First-principles data

* VPd₂Au in No. 123: DFT (r2SCAN) density 12.66 g/cc, mean NN distance 2.678 Å, a-axis length 2.764 Å, unit-cell parameter c 7.907 Å, average Au-site bond length (12 nearest neighbors) 2.866 Å
* NaBeSb in No. 187: AM05 elastic stiffness constant C44 4.88 GPa, Voigt-Reuss-Hill Poisson ratio ν_VRH 0.273
* Ag₄Zn₂Si₂Se₃S₅ in No. 1: hybrid DFT (HSE06) (remark: doubtful: it includes the strain energy of another functional's geometry) Ag₂ZnSiS₄–Ag₂ZnSiSe₄ mixing energy (Pc endmembers as reference) 0.817 meV atom⁻¹
* Ag₂ScGaSSe₃ in No. 1: PET-OMat-S (machine-learned potential) cell volume per atom 26.0 Å³/atom
* MgP₂ in No. 33: DFT (r2SCAN) (remark: without LO-TO splitting) highest Γ-point phonon frequency 466 cm⁻¹
* LaCuO₃ in No. 167, -1.2% axial strain in the [112̄0] direction: DFT (r2SCAN) near-Fermi-level density of states (DOS, window half-width ≈ 0.2 eV) 0.253 states/eV per atom, strain energy per atom 0.599 meV atom⁻¹, longitudinal stress in uniaxial tension (+) or compression (−) -1.482 GPa
* Al₃GaP₂AsSb in No. 25: hybrid DFT (HSE06) calculated band gap 1.25 eV
* Ta₃V₂N₅ in No. 187: PBEsol+DMFT largest long-lived d-shell local moment in the paramagnetic state 0.052 μ_B, maximum short-time (τ = 0) d-shell moment 1.676 μ_B, m*/m_band 1.183